Computed values

Q: What does r2SCAN give for an O atom (bonded to 1 In and 2 Ga; 3.61 Å from the defect) at an O vacancy holding one H (charge +1; as H on metal; the missing O was bonded to 2 In and 1 Zn; nearest metals In at 2.0 Å, In at 2.1 Å, Zn at 2.2 Å, Zn at 3.1 Å and Ga at 3.2 Å) in amorphous InGaZnO4 of low density (5.24 g/cm³) (remark: not checked against measurements; a learned potential made the glass; without the cell's charged background, about 0.2 eV higher per unit of positive charge; with the core hole its sign may differ)?
A: The O 1s binding energy shift without final-state effects, relative to the O average in the defect-free film is 0.10 eV and the initial-state O 1s core-level binding energy shift relative to the same atom in the defect-free structure is 0.03 eV.